DFT results

- Sc$_{5}$SbTe$_{4}$ (I4/m, no. 87): isotropic Eliashberg theory in r²SCAN isotropic Eliashberg T$_{c}$ (r2SCAN) 1.7 K
- SrCa$_{3}$Cu (P2$_{1}$/m, no. 11): isotropic Eliashberg theory in r²SCAN isotropic Eliashberg T$_{c}$ (r2SCAN) 0.0 K
- niobium hemicarbide (P-3m1, no. 164): isotropic Eliashberg theory in r²SCAN isotropic Eliashberg T$_{c}$ (r2SCAN) 0.0 K
- TmHg$_{5}$ (Cmmm, no. 65): isotropic Eliashberg theory in r²SCAN isotropic Eliashberg T$_{c}$ (r2SCAN) 2.4 K
- Zr$_{8}$O$_{3}$N$_{2}$ (C2/m, no. 12): isotropic Eliashberg theory in r²SCAN isotropic Eliashberg T$_{c}$ (r2SCAN) 0.0 K
- Ba$_{3}$Ga$_{2}$Al$_{3}$ (P6$_{3}$/mmc, no. 194): isotropic Eliashberg theory in r²SCAN isotropic Eliashberg T$_{c}$ (r2SCAN) 1.9 K
- Er4CdS2 (Cmcm): isotropic Eliashberg theory in r²SCAN isotropic Eliashberg T$_{c}$ (r2SCAN) 0.2 K
- ThRhGa (P-62m, no. 189): isotropic Eliashberg theory in r²SCAN isotropic Eliashberg T$_{c}$ (r2SCAN) 0.5 K